With r²SCAN, we obtain for NbPd2Pt4 [C2/m] a colour CIELAB (L*) of 84, a colour CIELAB (a*) of 0.00, a colour CIELAB (b*) of -1 and a colour CIELAB (C*) of 1.